DFT results

Crystal & Symmetry & Case & Theory & Remark & Result \\
\hline
HfTa2NbC4 & Pmm2 & neutral vacancy on the Ta sublattice (V_Ta) (site 1 of 2), 32-atom cell, from the pure elements & HSE06 & doubtful: it includes the strain energy of another functional's geometry & formation energy 5.59 eV \\
Heusler TiCu2Al & - & Hg on the Al site (Hg_Al), 1 in 8 & r2SCAN+rVV10 & doubtful: it includes the strain energy of another functional's geometry & substitution energy 1.03 eV \\
Ru4PdSi5 & P4/mmm & (110) slab, 6.2 Å film & optB88-vdW & doubtful: it includes the strain energy of another functional's geometry & surface energy 1.40 J/m2 \\
IrO2 & P42/mnm & neutral H interstitial, 24-atom cell, Ir-rich & r²SCAN & - & formation energy 0.06 eV \\
TeSe & P212121 & (001) slab, 5.6 Å film & AM05 & doubtful: it includes the strain energy of another functional's geometry & surface energy 0.10 J/m2 \\
Rh4SiP & R-3m & - & OFR2 & - & density of states within about 0.4 eV of the Fermi level 0.557 states/eV per atom \\
Cu3Si & P63/mmc & (0001) slab, 4.1 Å film & HSEsol & doubtful & density of states within about 0.2 eV of the Fermi level 0.300 states/eV per atom \\
Nb4Ru8LiIn3 & Pm-3m & - & revTPSS & doubtful: it includes the strain energy of another functional's geometry & energy of mixing from NbRu2Li and NbRu2In in the Fm-3m structure 15.64 meV/atom \\
RhPd4 & R-3m & - & PBEsol & - & bulk modulus 221 GPa \\
ordered Al0.25Ga1.75GeO5 & P2 & - & PBEsol & doubtful & hole mass (harmonic mean over directions) 3.493 m_e \\
In6AlSb7 & I-4m2 & neutral vacancy on the In sublattice (V_In) (site 2 of 3), 28-atom cell & r²SCAN & - & mean outward shift of the defect site's first shell of neighbours -0.285 Å; largest shift of a host atom 0.308 Å \\
Fe3Ge & Pm-3m & Pt substituting for Ge, 1 in 8 & HISS & - & density of states within about 0.4 eV of the Fermi level 0.281 states/eV per atom; spin polarisation near the Fermi level -19.75 %; net spin moment of the cell 67.66 μB; largest spin moment on one atom 3.057 μB \\
Zn4HfSn3O12 & P-1 & - & HSE06 & - & computed band gap 3.59 eV \\
ScHfAg & - & (001) film, about 12 Å thick ({001} on the underlying tetragonal axes) & r²SCAN & - & density of states within about 0.2 eV of the Fermi level 1.462 states/eV per atom \\
Ca2MgNi2 & P4/mbm & neutral Ni vacancy, 30-atom cell & r²SCAN & - & density of states within about 0.4 eV of the Fermi level 0.620 states/eV per atom \\
As2SSe2 & R-3m & sheet, 1 layer & HSEsol & - & electron affinity 4.40 eV \\
BaAg4As2 & P42/mnm & - & HISS & - & density of states within about 0.4 eV of the Fermi level 0.125 states/eV per atom \\
Rb2LiCrBr6 & P-3m1 & (10-10) slab, 18.9 Å film & r²SCAN & - & magnetic moment 0.30 μB/atom \\
PdAuSn & I4mm & (110) slab, 10.0 Å film & HSE12s & - & density of states within about 0.2 eV of the Fermi level 0.237 states/eV per atom \\
ordered Mg0.25Hg0.25Zn0.5S & R3m & (11-20) slab, 3.9 Å film & PET-OMat-S (machine-learned potential) & - & surface energy 0.26 J/m2 \\
Al6As5Sb & P3m1 & Ti on the Al site (Ti_Al) (site 6 of 6), 1 in 24 & HSE03 & - & computed gap between filled and empty levels 0.803 eV; net spin moment of the cell 1.004 μB; largest spin moment on one atom 0.924 μB \\
Pb4O2SBr2 & C2/m & freestanding sheet, 1 layer & vdW-DF-cx & - & computed band gap 1.76 eV \\
In4Sn4BiSb3 & P-43m & - & rMS-RPBEl & doubtful & density of states within about 0.4 eV of the Fermi level 0.345 states/eV per atom \\
MgAl2O4 spinel & - & Cu on the Mg site (Cu_Mg), 25% Cu & HSE06 & doubtful: the cells may differ in a second way, such as a distortion that only some of them made, so their differences needn't come from the stated change & computed widest gap near the Fermi level 3.151 eV; computed gap between filled and empty levels 3.151 eV \\